Relaxed structures from a DFT study of interstitial H near the interface of Si3N4 on GaN(1-100)

They can include metastable forms and reference structures, such as a clean host or a free molecule. Learned potentials proposed many of the starting structures, and made any amorphous part.

A periodic cell (Ga80H19N150Si50, net moment 1 μB), relaxed in r2SCAN:
299
Lattice="12.7344 0 0 0 10.3688 0 -0.7444 -0.0573 24.4299" pbc="T T T"
Ga 4.681 2.415 0.452
Ga 10.942 2.439 0.538
Ga 7.786 2.587 0.46
N 4.554 4.461 0.523
N 1.419 9.594 0.593
Ga 1.465 2.512 0.66
N 1.29 4.558 0.687
N 7.69 4.603 0.698
N 10.836 9.685 0.686
N 10.826 4.455 0.752
N 4.732 9.686 0.835
Ga 1.27 7.678 0.917
Ga 4.553 7.746 0.943
Ga 10.831 7.72 0.939
Ga 7.711 7.712 0.97
N 7.767 9.649 0.975
N 9.338 1.944 1.536
N 12.545 1.909 1.547
Ga 12.535 10.325 1.525
N 3.093 1.92 1.588
N 6.249 1.982 1.565
Ga 2.947 5.123 1.584
Ga 3.028 10.331 1.64
Ga 9.352 0.008 1.744
Ga 6.102 5.121 1.696
Ga 12.443 5.134 1.704
N 2.909 7.077 1.744
Ga 6.216 0.046 1.795
Ga 9.276 5.131 1.751
N 6.103 7.058 1.837
N 12.412 7.095 1.848
N 9.279 7.07 1.877
Ga 12.522 2.531 3.439
Ga 3.019 2.55 3.446
N 2.967 4.503 3.438
N 12.524 9.709 3.416
Ga 9.337 2.549 3.45
Ga 6.178 2.562 3.456
N 6.125 4.5 3.51
N 12.489 4.482 3.514
N 2.975 9.687 3.466
N 9.303 4.487 3.551
Ga 2.933 7.726 3.572
Ga 6.126 7.743 3.627
Ga 12.475 7.753 3.626
N 6.163 9.705 3.582
N 9.353 9.706 3.553
Ga 9.308 7.745 3.654
N 1.399 1.922 4.365
N 4.588 1.922 4.405
N 7.757 1.924 4.407
N 10.935 1.918 4.389
Ga 1.369 5.131 4.41
Ga 4.531 5.145 4.433
Ga 1.374 10.339 4.381
Ga 4.549 10.341 4.443
Ga 10.961 10.34 4.426
Ga 7.713 5.146 4.468
Ga 10.908 5.134 4.466
N 1.35 7.088 4.48
N 4.519 7.098 4.492
N 7.709 7.096 4.529
N 10.899 7.089 4.533
Ga 7.759 10.347 4.473
Ga 1.385 2.552 6.235
N 1.374 9.693 6.227
Ga 10.934 2.547 6.259
Ga 4.57 2.563 6.26
Ga 7.747 2.56 6.269
N 1.379 4.504 6.256
N 4.549 4.514 6.272
N 7.72 4.506 6.295
N 10.91 4.496 6.298
Ga 1.361 7.735 6.304
Ga 4.537 7.746 6.319
Ga 7.719 7.743 6.346
Ga 10.905 7.733 6.346
N 4.542 9.701 6.269
N 7.749 9.696 6.286
N 10.95 9.69 6.264
N -0.199 1.911 7.187
N 2.973 1.927 7.185
N 6.154 1.934 7.209
N 9.343 1.916 7.194
Ga -0.217 5.129 7.195
Ga 2.962 5.148 7.204
Ga 9.31 5.136 7.226
Ga 6.133 5.154 7.222
N 2.947 7.102 7.224
N 6.122 7.107 7.246
N 9.305 7.088 7.25
N 12.508 7.084 7.222
Ga -0.195 10.327 7.187
Ga 2.948 10.342 7.176
Ga 6.145 10.35 7.165
Ga 9.352 10.332 7.173
Ga -0.193 2.531 9.044
Ga 9.343 2.549 9.046
Ga 2.981 2.58 9.03
N -0.212 4.482 9.036
Ga -0.244 7.722 9.042
Ga 2.948 7.753 9.044
N -0.183 9.677 9.028
N 2.957 9.708 9.014
N 6.147 9.721 8.979
N 9.342 9.676 8.987
Ga 6.16 2.589 9.062
N 2.982 4.528 9.055
N 6.141 4.532 9.064
N 9.291 4.497 9.068
Ga 9.284 7.723 9.078
Ga 6.129 7.767 9.072
Ga 4.563 0.032 9.869
Ga 7.753 -0.018 9.868
Ga 10.909 5.093 9.944
N 10.891 7.045 9.947
Ga 10.934 10.288 9.905
N 1.417 1.906 9.993
N 7.759 1.943 9.998
N 10.946 1.873 9.97
N 4.552 1.99 10.011
Ga 1.376 5.131 9.957
Ga 4.572 5.174 10.011
Ga 7.706 5.155 10.038
N 1.348 7.09 9.952
N 4.53 7.126 9.986
N 7.69 7.105 10.042
Ga 1.394 10.322 9.99
N 7.753 9.688 11.642
N 4.609 9.781 11.65
Ga 1.291 7.739 11.747
N 10.946 9.589 11.693
Ga 1.459 2.531 11.826
Ga 10.971 2.462 11.816
N 10.901 4.405 11.757
N 1.404 4.476 11.789
Ga 10.834 7.647 11.762
Ga 4.484 7.824 11.776
Ga 7.796 2.601 11.851
Ga 4.565 2.678 11.863
N 4.606 4.627 11.889
N 7.655 4.554 11.908
Ga 7.645 7.764 11.889
N 1.429 9.695 11.864
Ga 6.223 0.059 12.54
N 6.172 1.978 12.65
Ga 9.355 10.152 12.613
Ga -0.237 4.971 12.7
N -0.302 6.972 12.659
N 2.848 7.114 12.718
Ga -0.235 10.254 12.742
Ga 3.133 -0.027 12.765
N 9.382 1.739 12.793
N -0.096 1.859 12.752
Ga 9.33 4.968 12.778
Ga 2.94 5.177 12.76
N 9.268 6.95 12.774
N 5.993 7.384 12.948
N 3.034 1.936 12.986
Ga 6.121 5.308 13.034
H 6.165 2.158 13.656
H 11.981 9.901 14.14
Si 2.664 7.998 14.233
N 3.832 9.188 14.171
N 8.966 9.217 14.213
Si -0.306 7.434 14.323
Si -0.108 2.392 14.447
N 9.298 3.894 14.37
N -0.293 4.057 14.352
N 3.157 4.362 14.424
Si 9.275 7.559 14.441
Si 5.449 8.571 14.355
N 6.364 9.988 14.376
Si 9.58 2.203 14.502
Si 2.915 2.671 14.636
N 1.052 8.462 14.653
N 6.018 5.013 14.999
N 10.872 7.531 14.983
N 11.168 1.796 15.133
Si 7.872 10.057 15.181
N 1.404 2.146 15.395
H 11.17 0.858 15.518
Si 4.474 4.439 15.52
N 0.262 6.309 15.476
N 8.426 6.337 15.503
N 8.58 1.246 15.629
N 2.875 7.147 15.693
N 4.274 2.666 15.805
Si 9.175 4.695 15.848
N 5.574 7.594 15.766
Si -0.361 4.822 15.851
Si 6.765 6.321 16.03
H 10.916 7.286 15.964
Si 1.281 7.448 16.11
H 7.327 3.527 16.444
N 10.775 4.847 16.513
N 7.687 9.064 16.548
Si 4.195 7.122 16.684
H 6.713 8.809 16.685
N 2.233 0.134 16.933
N 8.246 3.578 16.886
N 4.262 5.383 16.994
Si 1.613 1.805 17.128
H 1.597 4.835 17.094
N 0.66 4.464 17.222
Si 8.649 1.902 17.289
Si 4.435 2.26 17.46
N 0.842 8.043 17.615
H 9.907 9.784 17.568
Si 1.004 9.745 17.807
N 6.612 6.274 17.903
Si 8.535 9.48 17.942
N 12.036 9.952 17.934
N 4.793 0.608 18.012
N 2.858 2.525 18.147
Si 10.851 5.348 18.113
N 3.807 8.122 18.079
Si 3.475 9.848 18.051
N 5.621 3.3 18.24
Si 5.379 5.102 18.248
N 7.747 0.682 18.309
N 0.251 1.989 18.303
N 10.104 2.131 18.275
N 10.903 7.044 18.283
Si 12.081 8.208 18.463
Si 11.482 1.056 18.708
Si 0.368 3.712 18.732
H 2.338 6.193 18.805
Si 6.223 0.283 19.027
N 9.331 5.144 18.974
N 8.47 8.092 18.962
N 11.579 4.243 19.236
Si 6.869 7.52 19.273
N 2.059 9.91 19.306
Si 9.966 3.534 19.416
Si 9.54 6.852 19.388
Si 3.412 6.982 19.396
N 6.036 9.011 19.396
N 4.748 5.854 19.702
H 1.989 0.493 19.763
Si 5.805 2.784 19.908
Si 2.784 2.941 19.852
N 1.58 4.197 19.904
H 7.524 4.356 19.884
N -0.178 8.34 20.08
H 5.364 8.945 20.158
N 11.023 0.433 20.346
N 6.001 1.182 20.496
N 4.323 3.288 20.514
N 6.973 3.845 20.579
Si 1.427 8.84 20.566
N 2.791 7.799 20.789
N 9.461 2.839 20.932
N 2.158 1.787 20.973
H 12.063 3.394 20.997
N 9.979 6.892 21.005
N 6.878 7.221 20.994
Si 4.781 4.824 21.123
H 10.673 6.169 21.218
Si 11.838 9.493 21.169
H 7.064 6.269 21.276
H 2.929 1.387 21.516
Si 10.619 1.701 21.543
N -0.614 2.498 21.464
Si 1.74 4.993 21.468
N 0.671 9.774 21.793
Si 8.028 3.235 21.88
N 3.343 5.227 21.883
Si 0.953 2.311 22.129
Si 5.884 1.008 22.291
N 1.147 6.395 22.354
Si 9.774 7.82 22.394
Si 6.934 8.263 22.443
H 11.539 3.878 22.499
Si 2.628 7.43 22.511
N 10.974 9.046 22.541
N 1.197 3.911 22.635
N 8.509 9.031 22.632
N 5.733 9.582 22.648
N 5.578 4.852 22.685
N 11.439 4.831 22.848
N 7.115 2.1 22.892
N 8.443 4.608 22.851
N 2.68 9.172 23.071
N 10.148 1.315 23.176
N 4.405 1.253 23.263
Si 0.315 5.191 23.436
Si 4.074 5.287 23.445
Si 9.828 10.019 23.389
Si 1.208 10.067 23.377
N 1.027 1.381 23.535
Si 6.991 5.333 23.531
Si 4.176 9.915 23.515
Si 9.944 5.15 23.588
N 6.894 7.03 23.646
N 9.893 6.813 23.733
N 3.756 6.926 23.682
H -0.006 6.759 24.107
H 6.974 9.858 24.422

A periodic cell (Ga80H19N150Si50, charge -1), relaxed in r2SCAN:
299
Lattice="12.7344 0 0 0 10.3688 0 -0.7444 -0.0573 24.4299" pbc="T T T"
H 7.709 9.907 0
Ga 4.689 2.415 0.456
Ga 10.941 2.447 0.515
Ga 7.788 2.593 0.456
Ga 1.468 2.516 0.647
N 4.563 4.457 0.553
N 1.432 9.601 0.615
N 1.298 4.565 0.707
N 7.698 4.608 0.718
N 10.851 9.694 0.682
N 10.828 4.467 0.755
Ga 1.28 7.681 0.909
Ga 4.558 7.745 0.945
Ga 10.842 7.73 0.926
N 4.74 9.684 0.869
Ga 7.717 7.716 0.97
N 7.774 9.654 0.987
N 9.345 1.952 1.547
Ga 12.547 10.333 1.509
N 3.093 1.922 1.598
N 12.543 1.92 1.552
N 6.259 1.989 1.592
Ga 2.956 5.128 1.584
Ga 3.031 10.33 1.634
Ga 9.365 0.014 1.731
Ga 6.108 5.122 1.7
Ga 9.284 5.138 1.748
Ga 12.445 5.142 1.696
Ga 6.224 0.054 1.801
N 2.915 7.079 1.764
N 6.111 7.059 1.851
N 9.29 7.078 1.88
N 12.415 7.1 1.855
Ga 12.524 2.538 3.431
Ga 3.023 2.554 3.444
Ga 9.343 2.556 3.445
N 12.529 9.718 3.42
Ga 6.185 2.569 3.463
N 2.972 4.508 3.451
N 6.131 4.507 3.526
N 12.493 4.489 3.518
N 2.979 9.695 3.476
N 9.309 4.495 3.558
Ga 2.938 7.732 3.574
Ga 6.133 7.749 3.629
Ga 9.317 7.752 3.649
Ga 12.481 7.759 3.622
N 6.172 9.711 3.596
N 9.361 9.714 3.552
N 1.4 1.929 4.37
N 4.592 1.928 4.415
N 7.767 1.931 4.418
N 10.94 1.925 4.395
Ga 1.373 5.136 4.409
Ga 4.536 5.151 4.439
Ga 1.378 10.345 4.38
Ga 4.553 10.346 4.443
Ga 10.968 10.346 4.423
Ga 10.914 5.141 4.467
Ga 7.721 5.152 4.471
N 1.354 7.094 4.487
N 4.525 7.104 4.5
N 7.719 7.103 4.533
N 10.905 7.096 4.538
Ga 7.769 10.352 4.473
Ga 1.387 2.555 6.238
N 1.375 9.697 6.228
Ga 4.573 2.566 6.266
Ga 7.753 2.564 6.276
Ga 10.938 2.551 6.262
N 1.382 4.507 6.259
N 4.553 4.517 6.279
N 7.726 4.511 6.3
N 10.915 4.5 6.301
Ga 1.365 7.738 6.307
Ga 4.542 7.749 6.323
Ga 7.725 7.746 6.346
Ga 10.91 7.736 6.347
N 4.546 9.705 6.271
N 7.757 9.7 6.287
N 10.955 9.695 6.263
N -0.195 1.914 7.192
N 2.974 1.929 7.189
N 6.158 1.937 7.212
N 9.35 1.919 7.199
Ga -0.212 5.13 7.203
Ga 2.965 5.149 7.213
Ga 9.317 5.137 7.233
Ga 6.138 5.155 7.229
N 2.951 7.102 7.223
N 6.128 7.109 7.245
N 9.31 7.09 7.247
N 12.512 7.086 7.221
Ga -0.192 10.328 7.192
Ga 2.95 10.343 7.179
Ga 9.358 10.335 7.177
Ga 6.152 10.351 7.165
Ga 2.979 2.576 9.042
N -0.208 4.479 9.037
Ga -0.24 7.718 9.047
Ga 2.953 7.747 9.049
N -0.182 9.674 9.024
N 2.958 9.704 9.007
N 6.154 9.718 8.972
N 9.348 9.675 8.984
Ga -0.19 2.528 9.059
Ga 9.349 2.546 9.059
Ga 6.162 2.586 9.074
N 2.983 4.524 9.056
N 6.146 4.529 9.065
N 9.299 4.494 9.07
Ga 9.288 7.721 9.078
Ga 6.132 7.762 9.078
Ga 4.566 0.026 9.866
Ga 7.758 -0.024 9.875
N 10.892 7.04 9.935
N 1.353 7.081 9.941
Ga 10.937 10.284 9.916
N 1.417 1.9 10
N 7.762 1.938 9.998
N 10.95 1.87 9.979
N 4.553 1.984 10.012
Ga 1.378 5.121 9.976
Ga 7.712 5.148 10.047
Ga 10.917 5.086 9.962
Ga 4.575 5.164 10.025
N 4.535 7.117 9.979
N 7.697 7.099 10.031
Ga 1.396 10.315 9.997
N 7.761 9.677 11.638
N 4.616 9.769 11.629
N 10.947 9.582 11.692
Ga 10.979 2.449 11.846
N 10.908 4.392 11.764
N 1.402 4.451 11.793
Ga 10.832 7.641 11.758
Ga 1.298 7.722 11.75
Ga 4.486 7.81 11.786
N 1.429 9.68 11.849
Ga 1.454 2.505 11.859
Ga 7.8 2.59 11.866
Ga 4.553 2.655 11.89
N 7.665 4.54 11.904
N 4.606 4.601 11.886
Ga 7.654 7.753 11.89
Ga 6.222 0.038 12.54
N 6.173 1.96 12.65
N -0.305 6.952 12.614
Ga 9.36 10.144 12.629
Ga -0.23 4.949 12.738
N 2.856 7.07 12.691
N 9.377 1.734 12.796
N -0.101 1.844 12.779
Ga 9.336 4.96 12.793
Ga 2.939 5.138 12.783
N 9.271 6.944 12.762
Ga -0.225 10.238 12.771
Ga 3.137 10.316 12.768
N 6.013 7.351 12.917
N 3.024 1.9 12.994
Ga 6.123 5.286 13.044
H 6.164 2.131 13.658
N 3.865 9.127 14.098
H 11.927 9.876 14.139
Si 2.683 7.962 14.214
N 8.96 9.211 14.218
Si -0.288 7.441 14.273
Si 5.468 8.534 14.346
N 9.316 3.89 14.374
N -0.281 4.039 14.386
N 3.163 4.3 14.424
Si 9.28 7.552 14.443
N 6.367 9.962 14.362
Si 9.572 2.195 14.523
Si -0.104 2.371 14.51
N 1.077 8.472 14.56
Si 2.889 2.613 14.697
N 10.889 7.528 14.94
N 6.028 4.963 14.98
N 11.148 1.769 15.134
Si 7.863 10.054 15.191
N 1.38 2.092 15.449
N 0.306 6.321 15.382
Si 4.486 4.369 15.52
N 8.43 6.331 15.485
H 11.153 0.871 15.604
N 8.553 1.251 15.635
N 2.874 7.139 15.681
N 5.583 7.539 15.724
N 4.276 2.611 15.813
Si 9.198 4.7 15.859
Si -0.332 4.871 15.868
H 10.955 7.339 15.935
Si 6.77 6.288 16.034
Si 1.276 7.497 16.077
H 7.332 3.533 16.345
N 10.791 4.886 16.52
N 7.671 9.062 16.551
Si 4.206 7.061 16.666
H 6.698 8.815 16.699
N 2.431 -0.027 16.785
N 8.217 3.594 16.851
N 4.279 5.328 16.967
Si 1.561 1.662 17.244
H 1.576 5.093 17.202
Si 8.61 1.927 17.311
N 0.648 4.693 17.286
Si 4.404 2.183 17.48
N 0.782 8.091 17.527
H 9.899 9.785 17.566
Si 1.134 9.815 17.837
N 6.608 6.244 17.895
Si 8.524 9.493 17.945
N 12.05 10.03 17.915
N 4.832 0.566 18.029
Si 3.518 9.743 18.02
N 0.016 2.283 18.132
Si 10.856 5.426 18.119
N 3.952 8.012 18.066
N 2.835 2.483 18.159
N 5.603 3.257 18.248
Si 5.376 5.06 18.246
N 7.741 0.68 18.325
N 10.038 2.199 18.291
N 10.883 7.124 18.27
Si 12.078 8.313 18.41
H 1.182 0.821 18.467
Si 11.478 1.15 18.658
Si 0.319 3.842 18.727
H 2.333 6.218 18.821
N 9.293 5.203 18.937
N 8.435 8.115 18.97
Si 6.219 0.272 19.051
N 2.253 9.677 19.227
N 11.544 4.374 19.318
Si 6.848 7.507 19.282
Si 9.943 3.608 19.413
Si 9.533 6.9 19.372
Si 3.443 6.969 19.401
N 6.045 9.006 19.459
N 4.76 5.804 19.71
Si 2.732 2.9 19.845
Si 5.765 2.756 19.915
N 1.572 4.218 19.923
H 7.455 4.369 19.904
N -0.146 8.394 20.034
H 5.283 8.932 20.127
N 11.049 0.503 20.343
N 6.026 1.175 20.532
N 4.285 3.24 20.53
Si 1.511 8.858 20.479
N 6.917 3.85 20.603
N 2.832 7.747 20.835
N 1.992 1.806 20.907
N 9.431 2.875 20.929
H 12.066 3.341 20.928
H 2.406 0.894 20.994
N 9.99 6.909 20.992
N 6.888 7.199 21.009
Si 4.789 4.771 21.129
Si 11.896 9.544 21.127
H 10.717 6.21 21.165
H 7.085 6.25 21.292
Si 10.592 1.734 21.54
Si 1.763 4.98 21.477
N 12.056 2.573 21.593
N 0.734 9.761 21.772
Si 8.01 3.25 21.881
N 3.363 5.192 21.907
Si 0.927 2.311 22.138
Si 5.887 1.01 22.308
N 1.167 6.374 22.391
Si 9.812 7.843 22.373
Si 6.945 8.26 22.437
H 11.565 3.895 22.465
Si 2.636 7.424 22.522
N 10.997 9.092 22.507
N 8.524 9.033 22.634
N 1.23 3.895 22.665
N 5.587 4.829 22.714
N 5.748 9.581 22.682
N 7.117 2.11 22.918
N 8.445 4.618 22.864
N 11.458 4.841 22.88
N 2.697 9.159 23.121
N 10.117 1.337 23.188
N 4.437 1.248 23.326
Si 0.336 5.171 23.432
Si 9.838 10.032 23.368
Si 1.22 10.059 23.361
N 0.994 1.366 23.546
Si 4.082 5.275 23.452
Si 6.993 5.337 23.539
Si 4.188 9.914 23.537
Si 9.958 5.169 23.576
N 9.911 6.836 23.724
N 3.758 6.907 23.706
N 6.901 7.034 23.657
H 0.016 6.815 24.094

A periodic cell (Ga80H19N150Si50, charge -1), relaxed in r2SCAN:
299
Lattice="12.7344 0 0 0 10.3688 0 -0.7444 -0.0573 24.4299" pbc="T T T"
H 7.702 9.918 -0.001
Ga 4.683 2.419 0.447
Ga 7.78 2.599 0.441
Ga 10.938 2.446 0.525
N 4.559 4.463 0.547
N 1.431 9.596 0.643
Ga 1.461 2.526 0.681
N 1.296 4.578 0.704
N 7.694 4.617 0.71
N 10.844 9.691 0.696
N 10.827 4.465 0.759
Ga 1.292 7.68 0.911
Ga 10.841 7.728 0.928
N 4.731 9.702 0.868
Ga 7.713 7.725 0.971
Ga 4.545 7.77 0.96
N 7.767 9.663 0.986
N 9.335 1.957 1.546
Ga 12.545 10.335 1.516
N 3.095 1.934 1.613
N 12.532 1.922 1.572
N 6.254 2.001 1.587
Ga 2.952 5.136 1.584
Ga 3.027 10.343 1.643
Ga 9.357 0.02 1.735
Ga 6.105 5.135 1.694
Ga 9.279 5.144 1.743
Ga 12.446 5.145 1.692
Ga 6.217 0.067 1.796
N 2.915 7.083 1.784
N 12.418 7.101 1.848
N 6.107 7.072 1.853
N 9.285 7.083 1.883
Ga 12.517 2.547 3.44
Ga 9.338 2.563 3.441
N 12.525 9.723 3.428
Ga 3.024 2.565 3.451
Ga 6.182 2.58 3.455
N 2.97 4.517 3.454
N 6.128 4.518 3.521
N 12.491 4.498 3.52
N 2.977 9.706 3.486
N 9.306 4.503 3.555
Ga 2.936 7.743 3.583
Ga 6.131 7.76 3.628
Ga 9.314 7.76 3.648
Ga 12.48 7.764 3.616
N 6.168 9.722 3.594
N 9.355 9.722 3.556
N 1.397 1.938 4.374
N 4.594 1.939 4.417
N 7.762 1.942 4.415
N 10.932 1.933 4.399
Ga 1.37 5.147 4.407
Ga 4.535 5.164 4.435
Ga 1.375 10.354 4.383
Ga 4.553 10.357 4.445
Ga 10.963 10.354 4.423
Ga 7.764 -0.006 4.472
Ga 10.911 5.15 4.462
Ga 7.718 5.163 4.465
N 1.349 7.104 4.492
N 4.526 7.116 4.506
N 7.716 7.113 4.535
N 10.903 7.105 4.536
Ga 1.386 2.567 6.235
N 1.374 9.709 6.233
Ga 4.574 2.58 6.263
Ga 7.751 2.576 6.269
Ga 10.933 2.562 6.258
N 1.38 4.519 6.259
N 4.553 4.53 6.278
N 7.724 4.523 6.296
N 10.912 4.511 6.299
Ga 10.907 7.747 6.344
Ga 1.361 7.75 6.307
Ga 4.541 7.762 6.324
Ga 7.723 7.759 6.345
N 4.546 9.717 6.275
N 7.754 9.712 6.288
N 10.951 9.705 6.266
Ga 2.949 -0.012 7.177
Ga 6.15 -0.004 7.166
N -0.198 1.926 7.187
N 2.974 1.943 7.184
N 6.159 1.95 7.21
N 9.345 1.931 7.196
Ga -0.215 5.143 7.197
Ga 2.964 5.164 7.206
Ga 6.139 5.169 7.224
Ga 9.313 5.15 7.227
N 2.949 7.117 7.225
N 6.128 7.123 7.248
N 9.308 7.103 7.249
N 12.508 7.098 7.223
Ga -0.195 10.341 7.189
Ga 9.355 10.347 7.175
Ga -0.193 2.543 9.048
Ga 2.982 2.593 9.03
N -0.211 4.494 9.032
Ga -0.244 7.733 9.045
Ga 2.951 7.765 9.046
N -0.183 9.689 9.025
N 2.959 9.72 9.009
N 6.154 9.733 8.976
N 9.345 9.688 8.984
Ga 6.165 2.602 9.066
Ga 9.345 2.56 9.05
N 2.984 4.541 9.051
N 6.147 4.544 9.061
N 9.293 4.508 9.064
Ga 9.285 7.734 9.079
Ga 6.133 7.779 9.077
Ga 4.567 0.043 9.867
Ga 7.758 -0.009 9.875
N 1.35 7.1 9.942
N 10.89 7.054 9.938
Ga 10.934 10.296 9.912
N 1.418 1.916 9.983
N 10.946 1.882 9.965
N 4.556 2.001 10.001
N 7.761 1.953 9.998
Ga 1.376 5.141 9.962
Ga 10.91 5.101 9.951
Ga 4.577 5.185 10.014
Ga 7.711 5.163 10.046
N 4.533 7.137 9.978
N 7.695 7.114 10.038
Ga 1.396 10.331 9.992
N 7.761 9.692 11.639
N 4.616 9.789 11.636
Ga 1.293 7.742 11.749
N 10.946 9.59 11.69
Ga 1.46 2.531 11.829
Ga 10.972 2.464 11.823
N 10.898 4.406 11.751
N 1.405 4.476 11.78
Ga 10.829 7.648 11.763
Ga 4.487 7.832 11.78
N 1.431 9.7 11.85
Ga 7.801 2.606 11.864
Ga 4.566 2.684 11.866
N 4.61 4.63 11.876
N 7.662 4.556 11.904
Ga 7.652 7.769 11.898
Ga 6.226 0.058 12.541
N 6.173 1.98 12.645
N -0.305 6.963 12.624
Ga 9.36 10.152 12.628
N -0.1 1.857 12.732
Ga -0.236 4.963 12.712
N 2.854 7.113 12.694
Ga 3.139 -0.023 12.762
N 9.382 1.743 12.787
Ga 9.333 4.966 12.796
Ga 2.941 5.18 12.76
N 9.27 6.949 12.768
Ga -0.228 10.253 12.751
N 6.001 7.38 12.927
N 3.038 1.94 12.957
Ga 6.122 5.312 13.045
H 6.156 2.156 13.653
N 3.84 9.178 14.135
H 11.969 9.906 14.139
Si 2.667 7.993 14.223
N 8.965 9.207 14.214
N -0.321 4.043 14.346
Si -0.295 7.414 14.294
Si -0.103 2.383 14.444
N 9.297 3.891 14.376
N 3.163 4.363 14.406
Si 5.453 8.569 14.359
N 6.371 9.983 14.364
Si 9.581 2.199 14.513
Si 9.28 7.549 14.451
Si 2.922 2.673 14.635
N 1.052 8.451 14.601
N 6.026 5.011 14.981
N 10.887 7.517 14.962
N 11.169 1.777 15.113
Si 7.872 10.053 15.189
N 1.403 2.139 15.349
N 0.298 6.275 15.4
Si 4.482 4.429 15.512
N 8.43 6.333 15.497
H 11.174 0.868 15.56
N 8.579 1.24 15.624
N 2.876 7.15 15.674
N 5.572 7.581 15.743
N 4.308 2.659 15.759
Si 9.184 4.689 15.869
Si -0.354 4.818 15.857
H 10.945 7.289 15.949
Si 6.764 6.319 16.041
Si 1.273 7.437 16.087
H 7.325 3.516 16.428
N 10.784 4.848 16.519
N 7.674 9.05 16.543
Si 4.192 7.121 16.681
H 6.689 8.856 16.701
N 2.21 0.095 16.864
N 8.239 3.567 16.881
N 4.267 5.379 16.971
Si 1.617 1.755 17.1
H 1.59 4.851 17.11
Si 8.642 1.889 17.304
N 0.638 4.526 17.252
Si 4.397 2.236 17.442
N 0.779 8.016 17.553
H 9.897 9.751 17.565
Si 1.025 9.722 17.832
N 4.82 0.568 17.906
N 6.609 6.25 17.891
Si 8.523 9.464 17.948
N 12.026 9.942 17.924
N 2.81 2.578 18.019
Si 10.907 5.322 18.138
N 3.832 8.11 18.055
Si 3.426 9.862 18.073
N 0.232 1.988 18.227
N 7.743 0.667 18.301
N 10.099 2.118 18.267
N 5.564 3.289 18.277
Si 5.354 5.088 18.253
N 10.909 7.024 18.299
Si 12.073 8.213 18.461
Si 11.507 1.055 18.685
Si 0.443 3.673 18.747
H 2.32 6.19 18.85
Si 6.192 0.296 19.003
N 9.362 5.118 18.974
N 8.453 8.065 18.953
N 11.613 4.191 19.248
N 2.067 9.836 19.214
Si 6.841 7.512 19.278
Si 9.983 3.512 19.413
Si 9.537 6.829 19.374
Si 3.4 7.019 19.382
N 6.036 9.019 19.407
N 4.76 5.905 19.69
H 3.755 1.365 19.771
Si 2.907 2.592 19.894
N 1.638 4.064 19.931
H 7.53 4.321 19.856
Si 5.745 2.802 19.965
N -0.163 8.372 20.07
H 5.315 8.951 20.122
N 11.066 0.486 20.361
N 6.047 1.193 20.501
Si 1.475 8.92 20.512
N 4.324 3.362 20.645
N 6.967 3.869 20.579
N 2.82 7.848 20.79
N 9.442 2.829 20.928
H 12.087 3.294 20.938
N 9.963 6.886 21.003
N 6.879 7.225 21.01
N 1.976 1.756 21.053
Si 4.774 4.904 21.129
H 10.686 6.191 21.21
Si 11.873 9.517 21.164
H 2.412 0.876 21.262
H 7.128 6.283 21.282
Si 1.774 4.912 21.425
Si 10.602 1.714 21.57
N 12.05 2.572 21.653
N 0.69 9.751 21.819
Si 8.016 3.252 21.864
N 3.34 5.397 21.888
Si 0.916 2.312 22.213
Si 5.873 1.022 22.283
N 1.123 6.352 22.307
Si 9.777 7.832 22.38
Si 6.927 8.276 22.442
H 11.564 3.886 22.478
Si 2.651 7.325 22.45
N 10.967 9.069 22.524
N 8.506 9.038 22.643
N 1.283 3.896 22.698
N 5.573 4.884 22.709
N 5.733 9.59 22.666
N 7.105 2.122 22.902
N 8.448 4.614 22.863
N 11.461 4.841 22.881
N 2.69 9.155 23.107
N 10.112 1.322 23.207
N 4.434 1.253 23.322
Si 0.348 5.18 23.404
Si 1.221 10.049 23.392
Si 9.821 10.021 23.387
Si 4.078 5.307 23.467
Si 6.995 5.35 23.533
Si 4.166 9.917 23.523
N 0.959 1.353 23.606
Si 9.96 5.162 23.58
N 9.892 6.828 23.731
N 3.731 6.928 23.736
N 6.901 7.047 23.658
H 0.083 6.842 24.063
